Computed values

Crystal	System	Functional	Remark	Result
a-In–Ga–Zn–O with cation ratio In:Ga:Zn = 1:3:2	O atom (bonded to 1 In, 1 Ga and 2 Zn; to 1 In, 1 Ga and 1 Zn without the defect; 3.06 Å from the defect) at an O vacancy holding one H (charge -1; as H on metal; the missing O was bonded to 1 In and 2 Ga; nearest metals Ga at 1.5 Å, Ga at 1.7 Å, In at 2.7 Å, Zn at 3.1 Å and In at 3.5 Å)	r²SCAN	such values missed their lab check; a learned potential made the glass; metals trap two of the electrons, and in HSE06 such forms are almost never as stable as charge +1	quadrupole coupling C_Q of ¹⁷O -2.80 MHz; field-gradient asymmetry η 0.44
amorphous In-Ga mixed oxide with a molar In-to-Ga ratio of 1:1	O atom (bonded to 1 In and 2 Ga; 1.98 Å from the defect) at an O vacancy (charge +2; the missing O was bonded to 2 In and 1 Ga; nearest metals In at 2.1 Å, In at 2.7 Å, Ga at 3.0 Å, Ga at 3.1 Å and Ga at 3.2 Å)	HSE06 on r2SCAN geometries	such values missed their lab check; a learned potential made the glass; includes a lasting rearrangement of the glass	quadrupole coupling C_Q of ¹⁷O -5.66 MHz
amorphous InGaZnO4 (cooled at 270 K/ps)	O atom (bonded to 1 In, 1 Ga and 1 Zn; to 1 In, 1 Ga and 2 Zn without the defect; 3.36 Å from the defect) at interstitial H (charge -1; as a hydroxyl; nearest metals Ga at 2.5 Å, Zn at 2.6 Å, Zn at 2.7 Å, In at 2.7 Å and Zn at 2.8 Å)	r²SCAN	such values missed their lab check; a learned potential made the glass; it may ionize in a larger cell; metals trap two of the electrons, and in HSE06 such forms are almost never as stable as charge +1; includes a lasting rearrangement of the glass	quadrupole coupling C_Q of ¹⁷O 4.04 MHz; field-gradient asymmetry η 0.42
amorphous In-Ga-Zn oxide (In:Ga:Zn = 1:1:2)	O atom (bonded to 1 In, 1 Ga and 2 Zn at 1.86 to 2.21 Å), defect-free, quenched sample 6	r2SCAN with semicore states	such values missed their lab check; a learned potential made the glass	quadrupole coupling C_Q of ¹⁷O 3.47 MHz
a-In–Ga–Zn–O with cation ratio In:Ga:Zn = 2:2:1	O atom (bonded to 3 In and 1 Zn at 1.96 to 2.18 Å), defect-free, melt-quenched sample 8	LAK on r2SCAN geometries	such values missed their lab check; a learned potential made the glass	quadrupole coupling C_Q of ¹⁷O -1.10 MHz
a-In–Ga–Zn–O with cation ratio In:Ga:Zn = 10:1:1	O atom (bonded to 2 In and 1 Ga; 2.76 Å from the defect) at an O vacancy holding two H (charge +2; as one H on metal and a hydroxyl; the missing O was bonded to 3 In; nearest metals In at 1.8 Å, In at 2.3 Å, In at 2.3 Å, In at 3.2 Å and In at 3.6 Å)	LAK on r2SCAN geometries	such values missed their lab check; a learned potential made the glass	quadrupole coupling C_Q of ¹⁷O 5.74 MHz
non-crystalline In₂O₃	O atom (bonded to 4 In at 2.16 to 2.30 Å), defect-free, melt-quenched sample 1	HSE06 on r2SCAN geometries	such values missed their lab check; a learned potential made the glass; the sign means little, as η is near 1	quadrupole coupling C_Q of ¹⁷O 1.48 MHz
a-In–Ga–Zn–O with cation ratio In:Ga:Zn = 4:2:3	O atom (bonded to 1 Ga and 2 Zn; 2.64 Å from the defect) at interstitial H (charge +1; as a hydroxyl; nearest metals Zn at 2.5 Å, Zn at 2.5 Å, In at 2.5 Å, Ga at 2.8 Å and Ga at 2.8 Å)	LAK on r2SCAN geometries	such values missed their lab check; a learned potential made the glass	quadrupole coupling C_Q of ¹⁷O 3.86 MHz